First-principles data

gaseous InOF, name: fluorooxoindium / ωB97M-V//ωB97X-D3(BJ) / oxygen 2p content of the orbital containing the added electron in the relaxed negative ion: 84 % / indium 5s content of the orbital containing the added electron in the relaxed negative ion: 8 % / √⟨r²⟩ of the excess-electron orbital at the anion's equilibrium structure: 1.5 Å